DFT results

PBEsol run on NiAs (nickel arsenide), (11-20)-oriented slab, about 7 Å thick, with iron in place of the outermost nickel finished: near-Fermi-level density of states (DOS, window half-width ≈ 0.2 eV) = 0.750 states/eV per atom, spin polarization P close to the Fermi level = -23.65 %, largest local magnetic moment (spin contribution) = 1.534 μB
r2SCAN run on MgZnSe2 (R3m, #160), (11-20) slab, thickness t = 6.1 Å (remark: doubtful: it includes the strain energy of another functional's geometry) finished: surface formation energy = 0.49 J/m²
PBEsol run on InAlO3 (P6_3/mmc, #194), neutral V_{In} defect, 30-atom supercell finished: average outward breathing displacement of the defect's nearest neighbours = 0.229 Å, maximum host-atom displacement = 0.231 Å
LDA run on AgGaO2 (silver gallium oxide) (P3m1, #156) (remark: doubtful) finished: near-Fermi-level density of states (DOS, window half-width ≈ 0.2 eV) = 0.162 states/eV per atom
PBE run on TiFeSb4 (I422, #97) finished: a-axis length = 6.647 Å, length of lattice vector c = 5.748 Å, crystallographic density Dx = 7.725 g/cm³, ⟨dNN⟩ = 2.883 Å, shortest interatomic distance = 2.874 Å
PET-MAD-S 1.6 (machine-learned potential) run on HfZrTi2O8 (P2) finished: atomic volume = 12.8 Å³ per atom
LDA run on GaAlN2 (P3m1, #156), (11-20) slab, thickness t = 6.3 Å finished: theoretical min. direct gap = 2.255 eV
PET-MAD-S 1.6 (machine-learned potential) run on Mo2STe3 (P3m1, #156), P_{S} defect, substituted fraction x = 1/4 (remark: doubtful: it includes the strain energy of another functional's geometry) finished: energy of substitution = 0.98 eV
PBE run on SiGe2N4 (P2_1/m, #11), neutral V_{N} defect (site 3 of 4), 28-atom supercell (remark: doubtful) finished: M_tot per cell = 0.331 μB, largest local magnetic moment (spin contribution) = 0.049 μB
PBE run on VWN2 (Imm2, #44), (100) slab, thickness t = 7.1 Å finished: surface formation energy = 2.57 J/m²
PBEsol0 run on ScGaO3 (R3c, #161) finished: theoretical E_gap = 6.34 eV
PBEsol run on PaIr3 (P4/mmm), neutral Ir vacancy (site 1 of 2), under +2.4% of biaxial strain in the (001) plane, 32-atom cell finished: near-Fermi-level density of states (DOS, window half-width ≈ 0.4 eV) = 0.618 states/eV per atom
PBE run on Zr2TiN3 (I4/mmm, #139), neutral V_{Ti} defect, supercell size: 30 atoms, reference: pure elements finished: formation energy E_f = 1.98 eV
PBEsol run on Be2CdZnTe3Se (Cm, #8), (010) slab, thickness t = 6.2 Å finished: theoretical min. direct gap = 1.670 eV
rVV10 run on Hf3Zr2S9Se (Cm, #8), P_{S} defect (site 4 of 9), substituted fraction x = 1/18 finished: energy of substitution = 2.55 eV
PBEsol run on ZrSiO4 (zirconium silicate) (C2, #5) finished: crystallographic density Dx = 2.171 g/cm³, ⟨dNN⟩ = 1.705 Å, a-axis length = 5.847 Å, unit-cell parameter b = 10.13 Å, length of lattice vector c = 9.471 Å, β (conventional cell) = 90.00 deg [observed: ZrSiO4 (phase not stated): density = 4.69 g/cm³]